Computed values

GaFe (space group P6/mmm), (0001) slab by r2SCAN → E_surf 1.79 J/m^2
AuMgSm (space group P-62m), (11-21) slab by the study of adsorption in HSE06+D4 (starting from r²SCAN's structures) (remark: on one of two sides that nearly tie) → CO adsorption energy (HSE06+D4) -1.48 eV, E_ads(H) − E_ads(CO) (HSE06+D4) 0.41 eV
Ag8Hf4AsO32P7 (space group P1), start: r²SCAN by GW (G₀W₀@r²SCAN) → computed electronic band gap 4.34 eV
MnP-type RhGe by LDA → net spin moment 0.00 μB/atom
Na3OBr (space group Pm-3m) by r²SCAN+rVV10 → volume per atom 18.4 A^3/atom
ZnMgSe2 (space group P-4m2), substitutional Na impurity at the Mg site (Na_{Mg}) by r²SCAN+rVV10, against HSE06's band edges → acceptor level above the VBM 0.74 eV, depth of the deepest CTL from the closest band edge 0.74 eV
AlBi2S4Cl (space group C2/m) by HSE06+D3 → net spin moment 0.00 μB/atom
InHg2CuS4 (space group I-42m), (001) slab, slab: large by the study of adsorption in HSE06+D4 (starting from r²SCAN's structures) → E_ads(H) from HSE06+D4 1.16 eV